Ga3AlAs3Sb (R3m) ([0001], [1-100] shear strain component = +3.6%) was studied in GAM, where its shear stress equals 1.191 GPa. Within HSE03, MgAu2ZnGa (P3m1) is found to have a computed band-gap energy of 0.00 eV.